Calculated properties

[r²SCAN+rVV10] (10-14)-oriented MnCl2 surface, reaction Mn* + 2 Cl* + NH3(g) → Mn vacancy + MnCl2(NH3)(g) at a top Mn atom (originally bonded to 5 Cl), lateral cell area of 1.58 nm² (remark: not checked against measurements): overall energy of reaction per atom etched = 1.73 eV
[PBEsol] NiSi (space group Pnma), randomly placed interstitial N atoms, 3.1 per 100 lattice sites (remark: a cell changed shape, which a film might not allow): typical nearest-neighbour N–N separation = 4.41 Å, typical d_NN(N→Ni) = 1.90 Å, typical d_NN(N→Si) = 1.73 Å, typical nearest-neighbour Ni–Ni separation = 2.60 Å, typical d_NN(Ni→Si) = 2.27 Å, typical nearest-neighbour Si–Si separation = 2.66 Å
[scalar-relativistic PBE0] isolated Al⁰–Xe⁰ atom pair, head-on approach along the lowest potential curve found, at the stated c.m. energy (remark: not checked against measurements): apsis of the collision at 1000 eV = 0.552 Å, apsis of the collision at 3000 eV = 0.3697 Å
[r²SCAN+rVV10] SiHCl3 over Ir(111) partly covered by a (2×2) O adlayer of one-quarter monolayer in fcc threefold hollows, coverage 0.98 per nm², reacted: split into SiCl2 (on Ir and O), H (on O) and Cl (on Ir), 1 Si-H and 1 Si-Cl bonds opened (remark: not checked against measurements; other products may be lower): energy change on reactive adsorption of the gas-phase molecule (negative if exothermic) = -3.18 eV
[HSE06 ΔSCF on r²SCAN+rVV10 geometries] β-Si3N4(0001) with 6.0 NH2 and 6.0 NH per nm², C atom (in C9H24HfN3; bonded to 3 H and N; C-N 1.46 Å; one of 2 alike) of the adsorbed product of the step N-H* + Hf(NEtMe)4 → N-Hf(NEtMe)3* + HNEtMe, coverage 0.67 per nm² (remark: not checked against measurements; the product may have lower forms): C 1s BE shift with respect to C attached to 3 H and one N in gas-phase tetrakis(ethylmethylamino)hafnium = -1.60 eV
[ωB97X-D3(BJ)] gaseous Ga(CH2Ph)Cl2⁻, doublet, anion of: (benzyl)dichlorogallium: E_ZPE = 3.276 eV
[scalar-relativistic PBE0] isolated Ca⁰–Ba⁰ atom pair, lowest potential curve found, separated-atom asymptote set to zero (remark: not checked against measurements): pair potential V(r) at r = 0.7 Å = 632.1 eV, pair potential V(r) at r = 0.8 Å = 407.2 eV, pair potential V(r) at r = 0.9 Å = 275.4 eV, pair potential V(r) at r = 1 Å = 190.0 eV, pair potential V(r) at r = 1.1 Å = 129.9 eV, pair potential V(r) at r = 1.2 Å = 89.84 eV
[LAK on r²SCAN geometries] amorphous In-Ga-Zn oxide (In:Ga:Zn = 5:1:3), Ga atom (bonded to 4 O at 1.77 to 1.88 Å), defect-free, quenched sample 2 (remark: such values missed their lab check; a learned potential made the glass; the sign means little, as η is near 1): C_Q (e²qQ/h) of ⁷¹Ga = -17.6 MHz
[r²SCAN+rVV10] Si_Mo in free-standing monolayer 2H-MoS2 (remark: not checked against measurements): formation energy when neutral (from diamond-structure Si and bcc Mo) = 4.18 eV
[PBEsol ΔSCF on r²SCAN+rVV10 geometries] clean (100) surface of TiN, O atom (bonded to Ti of the surface) of reacted N2O (split into N2 (on Ti) and O (on Ti)), adsorbed at a surface density of 0.86 × 10¹⁴ per cm² (remark: its lab check passed, but had no case like this; other products may be lower): O 1s core-level binding energy (CLBE, Fermi-level reference, aligned to one measured peak) = 529.08 eV
[HSE06 on r²SCAN geometries] amorphous In-Ga-Zn oxide (In:Ga:Zn = 1:1:2), O atom (bonded to 2 In and 1 Ga; 3.02 Å from the defect) at interstitial H (charge -1; as a hydroxyl; nearest metals Zn at 2.5 Å, Zn at 2.6 Å, Ga at 2.9 Å, In at 3.4 Å and Ga at 3.5 Å) (remark: such values missed their lab check; a learned potential made the glass; metals trap two of the electrons, and in HSE06 such forms are almost never as stable as charge +1): ¹⁷O QCC (C_Q) = 6.07 MHz
[HISS] an In vacancy with added H near the interface of amorphous HfO2 on amorphous In3GaZn2O8, 3.2 Å into the amorphous In3GaZn2O8 from interface 1 (remark: one site in one model; the same calculation in HSE06 missed its lab check): 0/-2 trap level above the valence band edge of amorphous In3GaZn2O8 = 1.84 eV